Simulation summary

Q: What does r²SCAN give for tetragonal HfBaN2 in I-42d?
A: The d_NN(Hf–N) is 2.05 angstrom and the d_NN(Ba–N) is 2.76 angstrom.

Task: estimate the r²SCAN result for tetragonal Ir2NiFe in I-4m2.
Answer: d_NN(Fe–Ir) 2.62 angstrom and d_NN(Ni–Ir) 2.62 angstrom

Task: estimate the r²SCAN result for cubic InZnCaBa in F-43m.
Answer: d_NN(Ba–In) 3.46 angstrom, d_NN(Ba–Zn) 3.46 angstrom and d_NN(Ca–Zn) 3.46 angstrom

Q: What does r²SCAN+U give for Sr2CrSnO6 in C2/m?
A: The d_NN(Cr–O) is 1.90 angstrom, the d_NN(Sn–O) is 2.03 angstrom and the d_NN(Sr–O) is 2.52 angstrom.

Task: estimate the r²SCAN+U result for CuTiTeO6 in C2/c.
Answer: d_NN(Te–O) 1.90 angstrom, d_NN(Ti–O) 1.90 angstrom and d_NN(Cu–O) 1.99 angstrom

Q: What does r²SCAN give for monoclinic Co2ZrSc2 in C2/c?
A: The shortest Co–Co distance is 2.21 angstrom, the d_NN(Zr–Co) is 2.52 angstrom and the d_NN(Sc–Co) is 2.77 angstrom.

Q: What does r²SCAN+rVV10 give for monoclinic SrCsPSe4 in P21/m?
A: The d_NN(P–Se) is 2.19 angstrom, the d_NN(Sr–Se) is 3.11 angstrom and the d_NN(Cs–Se) is 3.62 angstrom.

Q: What does r²SCAN give for ZrFeRhIn in F-43m?
A: The d_NN(Fe–In) is 2.79 angstrom, the d_NN(Zr–Fe) is 2.79 angstrom and the d_NN(Zr–Rh) is 2.79 angstrom.

Q: What does r²SCAN give for TiNb6Pt in Amm2?
A: The shortest Nb–Nb distance is 2.76 angstrom, the d_NN(Ti–Nb) is 2.76 angstrom and the d_NN(Ti–Pt) is 2.77 angstrom.

Q: What does r²SCAN+rVV10 give for Cu3I2Cl in Imm2?
A: The d_NN(Cu–Cl) is 2.32 angstrom and the d_NN(Cu–I) is 2.58 angstrom.

Task: estimate the r²SCAN result for monoclinic CoCuTe4 in C2/m.
Answer: d_NN(Co–Te) 2.53 angstrom and d_NN(Cu–Te) 2.56 angstrom

Q: What does r²SCAN give for La2NbPt3Si4 in P-4m2?
A: The d_NN(Pt–Si) is 2.44 angstrom, the d_NN(Nb–Si) is 2.58 angstrom and the d_NN(La–Si) is 3.25 angstrom.

Task: estimate the r²SCAN+rVV10 result for rhombohedral UIn3Sc3Te8 in R-3m.
Answer: d_NN(Sc–Te) 2.95 angstrom, d_NN(U–Te) 3.09 angstrom and d_NN(In–Te) 3.29 angstrom

Task: estimate the r²SCAN+U result for cubic Ni4Cu3LaO12 in Im-3.
Answer: d_NN(Cu–O) 1.86 angstrom, d_NN(Ni–O) 1.95 angstrom and d_NN(La–O) 2.59 angstrom

Q: What does r²SCAN give for monoclinic VTlO2F2 in P21/m?
A: The d_NN(V–O) is 1.59 angstrom, the d_NN(V–F) is 1.86 angstrom and the d_NN(Tl–F) is 2.65 angstrom.

Task: estimate the r²SCAN result for trigonal AlTaTiC in P-3m1.
Answer: d_NN(Ti–C) 2.11 angstrom, d_NN(Ta–C) 2.17 angstrom and d_NN(Ta–Al) 2.86 angstrom